We ran PBEsol on HSE06 geometries on Hf on In's site with added H (charge +2; 3.6 Å into the bixbyite In2O3 from the interface; nearest its centre are H at 1.5 Å, Hf at 1.5 Å and O at 1.8 Å) in a stack of amorphous Al$_2$O$_3$ film on bixbyite-phase In$_2$O$_3$(001) (remark: atoms' shifts narrowly missed their lab check; one small model of the interface) and found that its defect-induced initial-state In 3d core-level shift for one atom 3.8 Å from the defect center is 0.58 eV, its defect-induced initial-state In 3d core-level shift for one atom 3.9 Å from the defect center is 0.66 eV, its defect-induced initial-state O 1s core-level shift for one atom 4.9 Å from the defect center is 0.57 eV and its defect-induced initial-state O 1s core-level shift for one atom 5.0 Å from the defect center is 0.71 eV.

When an N atom (bonded to 2 C, and to Ga of the surface) of intact adsorbed pyridine on clean GaN(10$\bar{1}$0) (at a coverage of 1.01/nm²) is calculated with r²SCAN on r²SCAN+rVV10 geometries (remark: less sure, as electrons probably drifted into a level that the hole pulls down), the Q$_{Bader}$ of N (final state, incl. core-hole charge) is -1.23 e and the number of electrons gained by the adsorbate on core-hole formation from Bader analysis, which overestimates the charge transfer is 0.25.

When the band of the bend of OH bonded to Hf and Si (one mode per cell) at the reacting site after the step O-Hf(NEtMe)(OH)2* + H2O → O-Hf(OH)3* + HNEtMe (earlier: Hf(NEtMe)4 binds at O-H and loses NEtMe as HNEtMe, then H2O replaces the grafted group's NEtMe with OH, releasing HNEtMe (twice)) on OH-terminated α-cristobalite SiO$_2$(101) with 4.9 single Si-OH groups per nm² (1.6 nm² surface cell) is calculated with DFT (PBEsol) (remark: not checked against measurements; the product may have lower forms), the IR band intensity per simulation cell (electric field along the surface normal) is 25 km/mol.

When the recoil ejection of GeO from the surface of initially clean Ge(100)-p(2×2) (asymmetric dimers) with 0.8 O/nm² added (kick along the outward normal to the group GeO as a whole with ligands that it shared with its neighbours, which has 2 Ge-Ge and 1 O-Ge bonds to the surface and whose Ge lies 0.07 Å below the highest atom, 1.28 nm² cell at 0 K) is calculated with RPBE on r²SCAN geometries (remark: the same calculation in r2SCAN missed its lab check on differences between elements' cohesive energies), the ΔE for removal of neutral GeO to infinity (all atoms frozen) is 3.23 eV.

When the F–Al complex (FO–AlZr) in ordered Hf$_{0.5}$Zr$_{0.5}$O$_2$ (space group Pc) (polar orthorhombic phase, Hf and Zr in alternate (001) planes, charge -1, spin 1/2, on the O site with 1 Hf and 2 Zr at a mean 2.11 Å, about C1 symmetry, nucleus: O with 2 Zr at 2.11 to 2.31 Å and 2 Hf at 2.13 to 2.18 Å, 2.31 Å from the atom with the most spin) is calculated with hybrid DFT (HSE06), the smallest-magnitude principal value of the ¹⁷O hyperfine tensor is -2.27 MHz, the principal component of A(¹⁷O) with the second-largest magnitude is -2.88 MHz, the ¹⁷O principal hyperfine coupling constant (largest in magnitude) is -21.0 MHz and the core correction A$_{1c}$ to the ¹⁷O Fermi-contact hyperfine coupling is 3.99 MHz.

When a Si dangling bond back-bonded to three C atoms near the interface of SiO$_2$ on the polar faces of 4H-SiC (model 3) (0.6 Å into the 4H-SiC from interface 1, the Si face, (0001), of 4H-SiC against SiO2, total charge 0, reaction: Si• + NH3 → Si-NH2 + H) is calculated with r²SCAN+rVV10 + transition-state theory with a kT/h prefactor (remark: one path at one site in one model; the bonds that change differ from those named; the released atom ends up bonded, not free; not checked against measurements), the log10(k$_f$/s⁻¹) with zero-point energy correction at 125 °C is 7.2, the log10(k$_f$/s⁻¹) with zero-point energy correction at 400 °C is 9.8, the log10 of the backward rate constant in s⁻¹, including ZPE correction, at 125 °C is -6.9 and the log10 of the backward rate constant in s⁻¹, including ZPE correction, at 400 °C is 1.5.

We ran binary-encounter-Bethe (BEB) theory on G0W0 levels//ωB97X-D3(BJ) on gaseous In(NH3) (name: ammineindium) (remark: not checked against measurements) and found that its total EI cross section (50 eV) is 9.42 Å², its total EI cross section (70 eV) is 9.37 Å², its total EI cross section (100 eV) is 8.80 Å², its total EI cross section (200 eV) is 6.88 Å², its total EI cross section (500 eV) is 4.11 Å² and its total EI cross section (1000 eV) is 2.53 Å².

We ran r²SCAN on r²SCAN+rVV10 geometries on a surface Mo atom (bonded to 10 Mo, and to Cl and W of the adsorbate; 0.1 Å above the adsorbate-free surface's top heavy atom) beside intact adsorbed WOCl4 on bare Mo(110) (coverage 0.89 per nm²) (remark: partly dissociated, with a bond stretched by over 18%; at best metastable, as a reacted form is lower) and found that its Mo Bader charge (ground state) is 0.20 e and its Q$_{Bader}$ of Mo (final state, incl. core-hole charge) is -0.23 e.